We ran DD-PBE0 on HSE06 geometries on a fluorine–nitrogen defect pair (FO–NO) in bixbyite In2O3 (No. 206) (charge +1, spin 1/2, about C1 symmetry, nucleus: In with 5 O at 2.17 to 2.21 Å and 1 N at 2.21 Å, 2.21 Å from the atom with the most spin) (remark: the isotropic part lacks core polarization) and found that its ¹¹⁵In isotropic hyperfine constant is -152 MHz and its b(¹¹⁵In) (A∥ = a + 2b) is -2.29 MHz. We ran PBEsol on HSE06 geometries on a tin–oxygen defect pair (Sn_Ga–O_i) in ZnGaInO4 (No. 10) (Ga and Zn ordered in rows, charge 0, spin 1/2, about C1 symmetry, nucleus: In with 7 O at 2.17 to 2.38 Å, 2.38 Å from the atom with the most spin) (remark: this charge is never the stable one; the isotropic part lacks core polarization) and found that its ¹¹⁵In isotropic hyperfine constant is -60.6 MHz and its b(¹¹⁵In) (A∥ = a + 2b) is -1.28 MHz.